[DFT-r2SCAN] CsCl-type CoFe: DOS within ~0.4 eV of EF = 0.410 states/eV per atom, spin polarization near the Fermi level = -36.80 %, maximum local spin moment = 3.102 μ_B; vs expt.: ordered moment = 2.8 μB (for Fe, ordered alloy, approximate, neutron diffraction and magnetization)